DFT results

According to MS-B86bl, a (11-20)-oriented film of MgYAu₄Zn₂ (about 9 Å thick, with Cd for the outermost Au) has a near-Fermi-level density of states (DOS, window half-width ≈ 0.2 eV) of 0.375 states/eV per atom. According to r2SCAN, the (110) surface plane of Zr₂AuAg (P4/mmm) (4.3 Å film) has a mean nearest-neighbor separation of 2.805 Å, a distance between the top and bottom atomic planes of the slab of 2.182 Å and a minimum distance between any two atoms of 2.777 Å. According to r2SCAN, a (110)-oriented film of WTiO₄ (about 7 Å thick ({100} on the underlying tetragonal axes)) has a WF of 4.75 eV. At the r2SCAN level, a neutral Se vacancy (next to 3 Ag and 1 Sn) in Ag2SnSe3 (Cm) (36-atom cell) shows a mean outward relaxation of the nearest neighbours around the defect of 0.129 Å and a maximum atomic displacement in the host lattice of 0.886 Å.